First-principles data

## CaIr2B2, (010) film, about 9 Å thick, with Gd for the outermost Ca
DFT-HSE06 results
N(E) within ~0.2 eV of EF: 0.240 states/eV per atom
degree of spin polarisation around EF: 3.31 %
maximum site-projected spin moment: 7.076 μ_B

## TiNi4 (space group I4/m), (110) surface, 7.9 Å film
DFT-r2SCAN results
E_vac − EF: 4.34 eV

## Ru2Rh (space group P-3m1), (10-11) slab, 9.2 Å slab
DFT-PBEsol results
E_vac − EF: 4.98 eV

## SrAuSbTe3 (space group P21/m), Bi substituting for Sb, 1 in 4
DFT-PBEsol results
cell parameter a: 8.789 Å
length of lattice vector b: 4.392 Å
unit cell dimension c: 9.661 Å
⟨d⟩ from the doped site to its 6 NNs: 3.107 Å
ΔV_atom/V_atom: 0.757 %

## WMo2Se3Te3 (space group Cm), sheet, 2 layers
r2SCAN+D3(BJ) results
remark: doubtful
E_vac − E_CBM: 3.65 eV

## SrPd2Ga5 (space group Immm), Ba-for-Sr substitution (Ba(Sr)), sublattice concentration 1/4
DFT-HSE06 results
N(E) within ~0.4 eV of EF: 0.266 states/eV per atom

## HfZrO2Se2 (space group Pmm2), neutral interstitial H atom (H(i)), 24-atom cell, chemical potentials of the pure elements
DFT (LDA) results
remark: doubtful: it includes the strain energy of another functional's geometry
formation energy E_f: -0.59 eV

## CsNiC2N2Br (space group I4/mmm), neutral Ni antisite on the Br site (Ni(Br)), 28-atom simulation cell
DFT (LDA) results
remark: doubtful: the moment doesn't fit the electron count, so bands are partly filled on this k-mesh
theoretical widest band gap in the vicinity of the Fermi level: 0.542 eV
theoretical highest occupied to lowest unoccupied eigenvalue gap: 0.000 eV

## MgCd5S2Te4 (space group P1)
vdW-DF-cx results
theoretical widest band gap in the vicinity of the Fermi level: 0.487 eV
theoretical highest occupied to lowest unoccupied eigenvalue gap: 0.487 eV

## VIr3 (space group Pm-3m), Mg substituting for V, 1 in 8
PET-OMat-S (machine-learned potential) results
ΔE_sub: 0.83 eV

## MgLaCuZn (space group F-43m), neutral Mg vacancy defect (Vac(Mg)), 32-atom cell, chemical potentials of the pure elements
PET-MAD-S 1.6 (machine-learned potential) results
formation energy E_f: 1.55 eV

## Mg2PbSiP4 (space group I-4)
B3LYP results
theoretical Eg: 1.91 eV

## Ga7AlP3As5 (space group Cm), S-for-P substitution (S(P)) (site 3 of 3), sublattice concentration 1/6
SevenNet-0 (machine-learned potential) results
ΔE_sub: -0.24 eV

## YSc2Al (space group P4mm)
PET-OMat-S (machine-learned potential) results
bulk modulus B: 56 GPa

## SrCuInS3 (space group P21/m), (010) slab, 7.8 Å slab
TASK results
E_vac − E_CBM: 2.33 eV

## LaScZnIn (space group P42/mmc)
TM results
cell volume per atom: 24.4 Å^3/atom

## MgSc4PtCu2 (space group R-3m)
PET-OMat-S (machine-learned potential) results
C44: 25.11 GPa
VRH Poisson's ratio: 0.325
longitudinal sound velocity vl (polycrystalline): 4.564 km s⁻¹
S-wave velocity of the polycrystalline material: 2.322 km s⁻¹
Debye temperature derived from elastic moduli: 291.7 K

## Fe3Pt (space group I4/mmm), (100) slab, 5.5 Å slab
HISS results
remark: doubtful: the run may have ended in a false, metastable or unconverged electronic or spin state
E_vac − EF: 4.23 eV

## Y4ScAs5 (space group I4/m)
DFT-PBEsol results
N(E) within ~0.2 eV of EF: 0.128 states/eV per atom
GH: 54.30 GPa
Hill-averaged Young's modulus: 134.1 GPa
C11: 184.5 GPa
C12: 43.28 GPa
C13: 25.65 GPa

## Mg2Cd2HgS5 (space group Cm), (010) slab, 6.1 Å slab
HISS results
remark: doubtful: it includes the strain energy of another functional's geometry
surface energy: 0.52 J/m²

## La4Pt (space group I4/m), Zn substituting for Pt, 1 in 5
DFT-r2SCAN results
cell parameter a: 9.311 Å
unit cell dimension c: 3.787 Å
⟨d⟩ from the doped site to its 8 NNs: 3.217 Å
ΔV_atom/V_atom: -0.445 %

## Ag2ZnSnS4 (space group I-42m), Te substituting for S, 1 in 16
DFT-r2SCAN results
cell parameter a: 5.529 Å
unit cell dimension c: 12.24 Å
⟨d⟩ from the doped site to its 4 NNs: 2.737 Å
ΔV_atom/V_atom: 2.027 %

## K2HfH4F2 (space group Amm2)
DFT-HSE06 results
hole effective mass mh* harmonically averaged over directions: 1.627 m_e

## IrPtSi (space group F-43m)
r2SCAN+D3(BJ)-ATM results
remark: doubtful: it includes the strain energy of another functional's geometry
formation energy per atom: -0.74 eV per atom